Within r²SCAN+rVV10, an N atom (in C4H12NSi; bonded to 2 C and Si, and to In of the surface) of the adsorbed product of the step O-H* + SiH2(NEt2)2 → O-SiH2(NEt2)* + HNEt2 on hydroxylated cubic bixbyite In2O3(111) (3.4 bridging OH/nm²) (coverage 0.56 per nm²) (remark: the product may have lower forms) is found to have a shortest N–C bond length of 1.49 Å, a max. N-C bond distance of 1.50 Å, a d(N–Si) of 1.79 Å, a bond length between adsorbate N and surface In of 2.47 Å and a z coordinate relative to the highest non-hydrogen atom of the slab without adsorbate of 1.1 Å.
An O atom (bonded to 1 In and 3 Zn; 3.94 Å from the defect) at an O vacancy holding two H (charge +2; as one H on metal and a hydroxyl; the missing O was bonded to 2 In and 2 Zn; nearest metals In at 2.1 Å, Zn at 2.1 Å, Zn at 2.4 Å, In at 2.8 Å and Zn at 3.0 Å) in amorphous In-Zn mixed oxide with a molar In-to-Zn ratio of 1:2 was studied in LAK on r²SCAN geometries (remark: such values missed their lab check; a learned potential made the glass), where its electric quadrupole coupling constant C_Q of the O-17 nucleus equals 2.77 MHz.
One impact of a neutral 25 eV H atom on reconstructed variant of F-bearing amorphous Al2O3 (incident along the normal, aimed at a point 0.1 Å from the highest Al atom, on a line that passes 0.84 Å from F 1.3 Å above the top and 0.10 Å from Al at the top, slab at 0 K, at the moment of the greatest force on the projectile) was studied in r²SCAN+rVV10 on r²SCAN geometries (remark: not checked against measurements; one trajectory, not a mean; a learned potential made the glass), where its E_pot relative to the resting slab plus the isolated projectile equals 21.25 eV.
Within PBE0-D3(BJ)//ωB97X-D3(BJ), the gas-phase oxidative addition MoHCp(CO)2 + H2O → MoH2Cp(OH)(CO)2 (remark: the same calculation in ωB97M-V missed its lab check on activation energies) is found to have an activation enthalpy ΔH‡ at 298 K for the singlet pathway from isolated reactants of 26.9 kJ/mol.
Within HSE06+D3(BJ), a regular Al–O bond near the a-Al2O3/SnO(001) interface (0.4 Å into the amorphous Al2O3 from interface 1, total charge 0, reaction: Al-O + HF → Al-F + H-O) (remark: one path at one site in one model; the bonds that change differ from those named; an end point may not be fully relaxed; may include a change elsewhere in the stack; the path dips below its start; not checked against measurements) is found to have an energy change of the reaction (products minus reactants) of -1.05 eV.
Within binary-encounter-Bethe (BEB) theory on G0W0 levels//ωB97X-D3(BJ), gaseous Si(SiH3)Cl2 (name: dichloro(silyl)silicon) (remark: not checked against measurements) is found to have an ionization rate constant K_iz for Maxwellian electrons at T_e = 2 eV of 4.3e-16 m³/s, an ionization rate constant K_iz for Maxwellian electrons at T_e = 3 eV of 3.5e-15 m³/s, an ionization rate constant K_iz for Maxwellian electrons at T_e = 5 eV of 2.2e-14 m³/s and an ionization rate constant K_iz for Maxwellian electrons at T_e = 10 eV of 1.1e-13 m³/s.
A substitutional Au impurity at the La site (Au_La) in rhombohedral lanthanum aluminate (space group R-3c) was studied in r2SCAN (remark: the spin is unsure), where its number of unpaired electrons (q = -2) equals 0.0, its number of unpaired electrons (q = -3) equals 1, its number of unpaired electrons (q = -4) equals 0.0 and its local magnetic moment on the Au atom in charge state -3, within its PAW sphere equals 0.41 μB.
A Si–O defect pair (Si_C–O_i) in 4H-silicon carbide (4H polytype, charge -1, spin 1/2, on the hexagonal site of C, about Cs symmetry, nucleus: Si with 1 O at 1.82 Å, 3 C at 1.89 to 1.90 Å and 1 Si at 2.24 Å, 2.24 Å from the atom with the most spin) was studied in PBEsol on HSE06 geometries (remark: this charge is never the stable one), where its Voronoi atomic spin population ρ equals 0.132 electrons.
the aqueous conversion of [MoO3(C7H4O3)(H2O)]²⁻ (distorted octahedral, singlet, ligand bound by 1 carboxyl O and 1 phenolic O) to [MoO3(C7H4O3)]²⁻ (trigonal bipyramidal, singlet, ligand bound by 1 carboxyl O and 1 phenolic O) (balanced by liquid water; ligand, in any protonation state: salicylate) was studied in r²SCAN-D4/SMD//B3LYP-D4 with no outer waters (remark: not checked against measurements), where its ΔG° at 25 °C equals -7.4 kJ/mol.
Within RPBE, GB diffusion of Re in the Σ5 (310)[001] symmetric tilt GB of fcc Ir (remark: the same calculation in r2SCAN missed its lab check; not relaxed in its magnetic state) is found to have a segregation energy from the energetically most favorable site in bulk iridium (negative if exothermic) of -0.24 eV.
Within HSE06 on r²SCAN geometries, an In atom (bonded to 6 O; 3.39 Å from the defect) at an O vacancy (charge +2; the missing O was bonded to 2 In and 2 Zn; nearest metals In at 2.1 Å, Zn at 2.2 Å, In at 2.6 Å, Zn at 2.8 Å and In at 3.4 Å) in amorphous In-Ga-Zn oxide (In:Ga:Zn = 5:1:3) (remark: such values missed their lab check, which had only other elements; a learned potential made the glass) is found to have a ¹¹⁵In NQCC (C_Q) of -194 MHz.
Within DD-r²SCAN, a Zr–vacancy defect pair (Zr_Ga–V_Ga) in β-gallium oxide (on the Ga site with 4 O neighbours at a mean 1.84 Å and the Ga site with 4 O neighbours at a mean 1.84 Å, net spin 2 μB at charge +2 and 1 μB at charge +1) (remark: the same atoms are lower as another defect; one charge is never the lowest (negative U); the pair isn't bound at some charges) is found to have a (2+/1+) defect level above the top of the valence band of 1.96 eV and a (2+/1+) defect level below the bottom of the conduction band of 3.58 eV.